[ωB97M-V//ωB97X-D3(BJ)] PtCl⁺ + O dissociation pathway of isolated PtOCl⁺ (remark: not checked against measurements; unsure, as CCSD(T) disagrees): dissociation energy at 0 K = 2.64 eV
[ωB97M-V//ωB97X-D3(BJ)] the gas-phase dissociation GaF(NH2)⁺ → Ga(NH2) + F⁺ (remark: not checked against measurements): dissociation energy at 0 K = 13.01 eV
[ωB97M-V//ωB97X-D3(BJ)] gas-phase formation of H⁻ and OSFO2 from the loosely held adduct FSO3H⁻, parent molecule: fluorosulfonic acid (remark: not checked against measurements): dissociation energy at 0 K = 6.03 eV
[ωB97M-V//ωB97X-D3(BJ)] gas-phase dissociation CF3OCF=CF2⁺ → CF2OCFCF2 + F⁺, parent molecule: perfluoro(methyl vinyl ether) (remark: not checked against measurements): dissociation energy at 0 K = 13.52 eV
[ωB97M-V//ωB97X-D3(BJ)] ReCl2⁺ + Cl dissociation pathway of isolated ReCl3⁺ (remark: not checked against measurements): dissociation energy at 0 K = 3.87 eV
[ωB97M-V//ωB97X-D3(BJ)] fragmentation pathway [B(SiCl3)Cl2]⁺ → B(SiCl3)Cl + [Cl]⁺ (gas phase) (remark: not checked against measurements): dissociation energy at 0 K = 8.21 eV
[ωB97M-V//ωB97X-D3(BJ)] the gas-phase dissociation ReS3⁻ → ReS2 + S⁻ (remark: not checked against measurements): dissociation energy at 0 K = 6.14 eV
[ωB97M-V//ωB97X-D3(BJ)] gas-phase dissociation AlMe2(OMe)⁻ → AlMe2 + OCH3⁻ (remark: not checked against measurements; the ion is at best metastable): dissociation energy at 0 K = 3.37 eV
[ωB97M-V//ωB97X-D3(BJ)] bond cleavage in gaseous SnF2Cl2⁻ yielding SnF2Cl⁻ and a neutral Cl atom (remark: not checked against measurements): dissociation energy at 0 K = 1.99 eV
[ωB97M-V//ωB97X-D3(BJ)] ZrBr⁺ → Br⁺ + Zr (gas phase) (remark: not checked against measurements; includes a large, rough spin-orbit shift; an atom's spin-orbit lowering may be too small): dissociation energy at 0 K = 9.12 eV
[ωB97M-V//ωB97X-D3(BJ)] the gas-phase dissociation AlH2(CF3)⁺ (rearranged) → AlH2⁺ + CF3 (remark: not checked against measurements): dissociation energy at 0 K = 0.77 eV
[ωB97M-V//ωB97X-D3(BJ)] gas-phase dissociation GeMe3F⁺ → GeMe3⁺ + F (remark: not checked against measurements): dissociation energy at 0 K = 2.38 eV
[ωB97M-V//ωB97X-D3(BJ)] BHCl⁺ + F dissociation pathway of isolated BHFCl⁺ (remark: not checked against measurements): dissociation energy at 0 K = 2.79 eV
[ωB97M-V//ωB97X-D3(BJ)] SiCl3⁺ + SiH3 dissociation channel of isolated Si(SiH3)Cl3⁺ (remark: not checked against measurements): dissociation energy at 0 K = 1.37 eV
[ωB97M-V//ωB97X-D3(BJ)] BBr2BBr⁺ + Br dissociation pathway of isolated B2Br4⁺, parent molecule: diboron tetrabromide (remark: not checked against measurements): dissociation energy at 0 K = 1.72 eV
[ωB97M-V//ωB97X-D3(BJ)] gas-phase dissociation GeMe2(OMe)2⁺ → GeMe2(OMe) + OCH3⁺ (rearranged) (remark: not checked against measurements): dissociation energy at 0 K = 2.16 eV
[ωB97M-V//ωB97X-D3(BJ)] Ir(CO)⁺ + I dissociation pathway of isolated IrI(CO)⁺ (remark: not checked against measurements): dissociation energy at 0 K = 1.98 eV
[ωB97M-V//ωB97X-D3(BJ)] the gas-phase dissociation C3F6⁺ → CF3CCF2 + F⁺, parent molecule: hexafluoropropene (remark: not checked against measurements): dissociation energy at 0 K = 12.30 eV
[ωB97M-V//ωB97X-D3(BJ)] gas-phase dissociation GeMe2I2⁺ (rearranged) → GeMeI2 + CH3⁺ (remark: not checked against measurements): dissociation energy at 0 K = 4.21 eV
[ωB97M-V//ωB97X-D3(BJ)] gas-phase dissociation Mo(MeCp)(CO)2(NO)⁻ → Mo(CO)2(NO) + MeCp⁻ (remark: not checked against measurements; the double hybrid and the other functionals disagree): dissociation energy at 0 K = 4.30 eV
[ωB97M-V//ωB97X-D3(BJ)] gas-phase dissociation GeMe3(dmae)⁺ → GeMe3⁺ + dmae, dmae: 2-dimethylaminoethoxo (remark: not checked against measurements): dissociation energy at 0 K = 3.04 eV
[ωB97M-V//ωB97X-D3(BJ)] HfO(OH)⁺ + OH dissociation channel of isolated HfO(OH)2⁺ (remark: not checked against measurements): dissociation energy at 0 K = 3.35 eV
[ωB97M-V//ωB97X-D3(BJ)] the gas-phase dissociation SnOI⁻ → SnI + O⁻ (remark: not checked against measurements): dissociation energy at 0 K = 5.15 eV
[ωB97M-V//ωB97X-D3(BJ)] unimolecular decomposition Si2H5(NiPr2)⁻ → Si2H5 + NiPr2⁻ in vacuum, parent molecule: (diisopropylamino)disilane (remark: not checked against measurements; the ion is at best metastable): dissociation energy at 0 K = 2.29 eV
[ωB97M-V//ωB97X-D3(BJ)] gas-phase dissociation TeMe⁻ → Te⁻ + CH3 (remark: not checked against measurements): dissociation energy at 0 K = 1.98 eV
[ωB97M-V//ωB97X-D3(BJ)] the gas-phase dissociation GeF4(OMe2)⁺ (in loosely held pieces) → GeF3(OMe2)⁺ + F (remark: not checked against measurements): dissociation energy at 0 K = 2.19 eV
[ωB97M-V//ωB97X-D3(BJ)] gas-phase dissociation Si(iBu)F3⁻ → Si(iBu)F2 + F⁻ (remark: not checked against measurements; the ion is at best metastable; a dipole-bound anion wouldn't show in this basis): dissociation energy at 0 K = 2.87 eV
[ωB97M-V//ωB97X-D3(BJ)] gas-phase dissociation SiI(NMe2)3⁺ → SiI(NMe2)2⁺ + NMe2 (remark: not checked against measurements): dissociation energy at 0 K = 2.17 eV
[ωB97M-V//ωB97X-D3(BJ)] gas-phase dissociation PhCHO⁺ → Ph⁺ + HCO, parent molecule: benzaldehyde (remark: not checked against measurements): dissociation energy at 0 K = 2.93 eV
[ωB97M-V//ωB97X-D3(BJ)] CH3CF⁺ + F dissociation pathway of isolated CH3CF2⁺, parent molecule: 1,1-difluoroethyl radical (remark: not checked against measurements): dissociation energy at 0 K = 5.93 eV
[ωB97M-V//ωB97X-D3(BJ)] gas-phase dissociation AlCl3(NCMe)⁺ → AlCl2(NCMe)⁺ + Cl, NCMe: acetonitrile (remark: not checked against measurements): dissociation energy at 0 K = 1.10 eV
[ωB97M-V//ωB97X-D3(BJ)] bond cleavage in gaseous NbF5(PH3)⁻ yielding NbF4(PH3)⁻ and a neutral F atom (remark: not checked against measurements; a ground state's spin is unsure): dissociation energy at 0 K = 5.72 eV